Within r2SCAN, the 11 non-hydroxyl O atoms (those within 4 Å of the defect) at interstitial H (charge +1; as a hydroxyl; nearest metals Ga at 2.5 Å, Ga at 2.6 Å, In at 2.7 Å, In at 3.0 Å and In at 3.0 Å) in amorphous In-Ga-O with In:Ga = 1:1 (remark: not checked against measurements; a learned potential made the glass; without the cell's charged background, about 0.2 eV higher per unit of positive charge) is found to have an average initial-state O 1s BE shift vs. the same atoms in the defect-free cell of 0.19 eV. The 11 O atoms (those within 4 Å of the defect) at an O vacancy (charge +2; the missing O was bonded to 2 In, 1 Ga and 1 Zn; nearest metals In at 2.0 Å, Zn at 2.3 Å, Ga at 2.3 Å, In at 2.7 Å and In at 3.4 Å) in a-InGaZnO (In:Ga:Zn = 4:2:3) was studied in r2SCAN (remark: not checked against measurements; a learned potential made the glass; the structure isn't a minimum in HSE06; without the cell's charged background, about 0.2 eV higher per unit of positive charge), where its average initial-state O 1s BE shift vs. the same atoms in the defect-free cell equals 0.21 eV. The 13 non-hydroxyl O atoms (those within 4 Å of the defect) at interstitial H (charge +1; as a hydroxyl; nearest metals Zn at 2.3 Å, Zn at 2.4 Å, Zn at 2.5 Å, In at 2.5 Å and In at 2.7 Å) in amorphous-phase InGaZnO₄ was studied in r2SCAN (remark: not checked against measurements; a learned potential made the glass; without the cell's charged background, about 0.2 eV higher per unit of positive charge), where its average initial-state O 1s BE shift vs. the same atoms in the defect-free cell equals 0.10 eV. The 11 O atoms (those within 4 Å of the defect) at an O vacancy holding one H (charge +1; as H on metal; the missing O was bonded to 2 Ga and 1 Zn; nearest metals Ga at 1.8 Å, Zn at 1.9 Å, Ga at 2.6 Å, Ga at 2.7 Å and Ga at 3.7 Å) in a-InGaZnO (In:Ga:Zn = 2:1:1) was studied in r2SCAN (remark: not checked against measurements; a learned potential made the glass; without the cell's charged background, about 0.2 eV higher per unit of positive charge), where its average initial-state O 1s BE shift vs. the same atoms in the defect-free cell equals 0.10 eV. The 10 O atoms (those within 4 Å of the defect) at interstitial H (charge -1; as H on metal; nearest metals Zn at 1.7 Å, In at 2.1 Å, Ga at 2.2 Å, In at 3.2 Å and In at 3.7 Å) in a-InGaZnO (In:Ga:Zn = 4:1:1) was studied in r2SCAN (remark: not checked against measurements; a learned potential made the glass; usually not the lowest form at this charge; includes a lasting rearrangement of the glass; without the cell's charged background, about 0.2 eV higher per unit of positive charge), where its average initial-state O 1s BE shift vs. the same atoms in the defect-free cell equals 0.11 eV. Within PBEsol on HSE06 geometries, the model's 6 O atoms bonded to one Hf and one Si in the amorphous SiO2 on the channel's lower face in a stack of HfO₂/SiO₂ gate stack on Si(110) (remark: atoms' shifts narrowly missed their lab check; one small model of the interface; includes this model's interface dipole) is found to have an average initial-state O 1s core-level shift relative to the mean binding energy inside the amorphous SiO₂ on the top surface of the channel of -0.71 eV, a lowest initial-state O 1s chemical shift referenced to the average binding energy in the interior of the amorphous SiO₂ on the upper channel surface of -1.01 eV and a maximum initial-state O 1s core-level shift relative to the mean line inside the amorphous SiO₂ on the upper face of the channel of -0.32 eV. The model's 5 O atoms bonded to one Ge and one Hf in the amorphous HfO2 in a stack of HfO₂-on-germanium system with (001) substrate orientation was studied in PBEsol on HSE06 geometries (remark: atoms' shifts narrowly missed their lab check; one small model of the interface), where its mean O 1s chemical shift (initial state) from the average binding energy in the bulk-like region of the amorphous HfO₂ equals 0.46 eV, its lower end of the range of initial-state O 1s binding energy shifts from the average line inside the amorphous HfO₂ equals 0.23 eV and its maximum initial-state O 1s XPS chemical shift, measured from the mean peak position inside the amorphous HfO₂ equals 0.72 eV. The 12 non-hydroxyl O atoms (those within 4 Å of the defect) at interstitial H (charge -1; as a hydroxyl; nearest metals In at 2.6 Å, Ga at 2.7 Å, In at 2.7 Å, In at 3.1 Å and Zn at 3.2 Å) in a-InGaZnO (In:Ga:Zn = 10:1:1) was studied in r2SCAN (remark: not checked against measurements; a learned potential made the glass; metals trap two of the electrons, and in HSE06 such forms are almost never as stable as charge +1; includes a lasting rearrangement of the glass; without the cell's charged background, about 0.2 eV higher per unit of positive charge), where its average initial-state O 1s BE shift vs. the same atoms in the defect-free cell equals -0.02 eV. Within r2SCAN, the 12 non-hydroxyl O atoms (those within 4 Å of the defect) at interstitial H (charge -1; as a hydroxyl; nearest metals In at 2.5 Å, Zn at 2.7 Å, In at 2.7 Å, In at 2.8 Å and Zn at 3.1 Å) in amorphous In-Ga-Zn oxide (In:Ga:Zn = 3:1:1) (remark: not checked against measurements; a learned potential made the glass; it may ionize in a larger cell; metals trap two of the electrons, and in HSE06 such forms are almost never as stable as charge +1; without the cell's charged background, about 0.2 eV higher per unit of positive charge) is found to have an average initial-state O 1s BE shift vs. the same atoms in the defect-free cell of -0.08 eV. The 14 O atoms (those within 4 Å of the defect) at interstitial H (charge -1; as H on metal; nearest metals Ga at 1.7 Å, Ga at 1.8 Å, Ga at 2.3 Å, Ga at 2.8 Å and In at 3.3 Å) in amorphous In-Ga-O with In:Ga = 1:5 was studied in r2SCAN (remark: not checked against measurements; a learned potential made the glass; usually not the lowest form at this charge; without the cell's charged background, about 0.2 eV higher per unit of positive charge), where its average initial-state O 1s BE shift vs. the same atoms in the defect-free cell equals -0.19 eV. The model's 2 O atoms bonded to two Ti and two Zr in the amorphous ZrO2 in a stack of amorphous ZrO₂ capacitor with TiN(001) electrodes and 5.2 excess O atoms per nm² was studied in PBEsol on r2SCAN geometries (remark: atoms' shifts narrowly missed their lab check; one small model of the interface; the shift's zero is unsure by a few tenths of an eV), where its mean O 1s binding energy shift in the initial-state approximation, relative to the average binding energy in amorphous ZrO₂ at 3–5.5 Å from the metal equals 0.17 eV, its minimum initial-state O 1s core-level shift relative to the mean line in amorphous ZrO₂ 3 to 5.5 Å from the metal equals 0.16 eV and its O 1s ΔBE (initial state, max) vs. the a-ZrO₂ average at 3–5.5 Å from the metal equals 0.19 eV. The model's 3 O atoms bonded to two Hf in the amorphous HfO2 in a stack of a-HfO₂ between two TiN(001) contacts was studied in PBEsol on r2SCAN geometries (remark: atoms' shifts narrowly missed their lab check; one small model of the interface; the stack has a lower, rebuilt form; the shift's zero is unsure by a few tenths of an eV), where its mean O 1s binding energy shift in the initial-state approximation, relative to the average binding energy in amorphous HfO₂ at 3–5.5 Å from the metal equals -0.49 eV, its minimum initial-state O 1s core-level shift relative to the mean line in amorphous HfO₂ 3 to 5.5 Å from the metal equals -0.78 eV and its O 1s ΔBE (initial state, max) vs. the a-HfO₂ average at 3–5.5 Å from the metal equals 0.03 eV. Within r2SCAN, the 91 O atoms in a-InGaZnO (In:Ga:Zn = 2:1:2) (melt-quench model no. 2, without defects) (remark: not checked against measurements; a learned potential made the glass) is found to have an initial-state ΔBE(O 1s), avg. of the 9 atoms bonded to 3 In + 1 Zn vs. avg. of all O of 0.08 eV, an average initial-state O 1s binding energy shift of the 3 atoms coordinated by 4 In, relative to the average over all O atoms of 0.39 eV, an initial-state O 1s core-level shift (CLS) averaged over the 3 sites bonded to 1 In, 2 Ga and 1 Zn and referenced to the mean binding energy of all O sites of 0.52 eV, an initial-state O 1s core-level shift (CLS) averaged over the 11 sites bonded to 1 In, 1 Ga and 1 Zn and referenced to the mean binding energy of all O sites of -0.20 eV, an initial-state O 1s core-level shift (CLS) averaged over the 7 sites bonded to 1 In, 1 Ga and 2 Zn and referenced to the mean binding energy of all O sites of 0.12 eV and an initial-state ΔBE(O 1s), avg. of the 5 atoms bonded to 1 In + 3 Zn vs. avg. of all O of -0.10 eV. Within r2SCAN, the 108 O atoms in amorphous In-Ga oxide (In:Ga = 3:1) (defect-free, quenched sample 2) (remark: not checked against measurements; a learned potential made the glass) is found to have an initial-state ΔBE(O 1s), avg. of the 20 atoms bonded to 2 In + 1 Ga vs. avg. of all O of -0.20 eV, an initial-state ΔBE(O 1s), avg. of the 3 atoms bonded to 2 In + 2 Ga vs. avg. of all O of 0.28 eV, an average initial-state O 1s binding energy shift of the 22 atoms coordinated by 3 In, relative to the average over all O atoms of -0.23 eV, an initial-state ΔBE(O 1s), avg. of the 26 atoms bonded to 3 In + 1 Ga vs. avg. of all O of 0.24 eV, an average initial-state O 1s binding energy shift of the 25 atoms coordinated by 4 In, relative to the average over all O atoms of 0.02 eV and an initial-state ΔBE(O 1s), avg. of the 10 atoms bonded to 1 In + 2 Ga vs. avg. of all O of 0.08 eV. The 13 non-hydroxyl O atoms (those within 4 Å of the defect) at interstitial H (charge +1; as a hydroxyl; nearest metals Zn at 2.7 Å, In at 2.7 Å, In at 2.9 Å, Zn at 3.0 Å and In at 3.2 Å) in amorphous In-Zn oxide (In:Zn = 2:1) was studied in r2SCAN (remark: not checked against measurements; a learned potential made the glass; without the cell's charged background, about 0.2 eV higher per unit of positive charge), where its average initial-state O 1s BE shift vs. the same atoms in the defect-free cell equals -0.06 eV. Within r2SCAN, the 108 O atoms in amorphous Ga2O3 (defect-free, quenched sample 4) (remark: not checked against measurements; a learned potential made the glass) is found to have an average initial-state O 1s binding energy shift of the 97 atoms coordinated by 3 Ga, relative to the average over all O atoms of 0.00 eV and an average initial-state O 1s binding energy shift of the 9 atoms coordinated by 4 Ga, relative to the average over all O atoms of 0.12 eV.